## AgPd$_5$Sc$_4$ (110) surface (P4/mmm), 4.7 Å thick film
PBEsol results
surface energy γ: 1.28 J/m^2